Computed values

According to r2SCAN meta-GGA, Hf substituting for V in A15 V3Si (Pm-3n) (1 in 24) has a substitution energy of 1.14 eV. At the DFT-LDA level, As substituting for S (site 1 of 2) in Cd3SSe2 (Cm) (1 in 6) (remark: doubtful: it includes the strain energy of another functional's geometry) shows a substitution energy of 2.33 eV. According to revPBE+D3(BJ), a C dopant on a N site (C_N) (site 2 of 8) in ordered Ge₂.₅Si₀.₅N₄ (Pm) (1 of 16 replaced) (remark: doubtful: it includes the strain energy of another functional's geometry) has a substitution energy of 2.68 eV. According to DFT (PBEsol), a Cd dopant on an In site (Cd_In) (site 1 of 2) in AlGa₂In₂As₅ (Cm) (1 of 6 replaced) has a substitution energy of 0.67 eV. At the DFT (PBEsol) level, an Al dopant on a Si site (Al_Si) in TiSiO₄ (C2) (1 of 6 replaced) shows a substitution energy of 2.61 eV. According to PET-OMat-S+D3(BJ) (machine-learned potential), a Sb dopant on a Se site (Sb_Se) in MoSSe (P-6m2) (1 of 8 replaced) has a substitution energy of 1.55 eV. According to PET-OMat-S (machine-learned potential), a Te dopant on a Se site (Te_Se) (next to 3 In) in GaIn₃Se₂S₂ (R3m) (1 of 8 replaced) (remark: doubtful: it includes the strain energy of another functional's geometry) has a substitution energy of 0.58 eV. At the PBE+D3 level, P substituting for O (6-fold site) in hexagonal La2O3 (P-3m1) (under +1.5% of biaxial strain in the (0001) plane, 1 in 18) (remark: doubtful: it includes the strain energy of another functional's geometry) shows a substitution energy of 5.70 eV. At the PET-MAD-S 1.6 (machine-learned potential) level, a Cl dopant on a Se site (Cl_Se) (next to 3 Ta) in MoTaSe₄ (P-6m2) (1 of 16 replaced) (remark: doubtful: it includes the strain energy of another functional's geometry) shows a substitution energy of -0.80 eV. At the PET-OMat-S (machine-learned potential) level, a P dopant on a Se site (P_Se) in NbSSe (P-3m1) (1 of 8 replaced) (remark: doubtful: it includes the strain energy of another functional's geometry) shows a substitution energy of 1.51 eV. According to AM05, an Al dopant on a Hg site (Al_Hg) in HgZn₂SeTe₂ (I-4m2) (1 of 5 replaced) (remark: doubtful: it includes the strain energy of another functional's geometry) has a substitution energy of 0.29 eV. According to PET-OMat-S (machine-learned potential), Bi substituting for Ge in GeS (R3m) (under -3% of biaxial strain in the (0001) plane, 1 in 16) has a substitution energy of 0.50 eV. According to MACE-MPA-0 (machine-learned potential), Si substituting for P (next to 4 Al) in InAl2P2As (P3m1) (1 in 8) has a substitution energy of 1.72 eV. According to MACE-MPA-0 (machine-learned potential), Cl substituting for S (site 3 of 3) in monoclinic Ga2S3 (Cc) (1 in 18) has a substitution energy of -0.67 eV. According to r2SCAN meta-GGA, a Cu dopant on a Be site (Cu_Be) in anti-bixbyite Be₃P₂ (1 of 24 replaced) (remark: doubtful) has a substitution energy of 0.64 eV. According to PET-OMat-S (machine-learned potential), a Zr dopant on a Ta site (Zr_Ta) in MoWTa (I4mm) (1 of 9 replaced) has a substitution energy of 0.55 eV.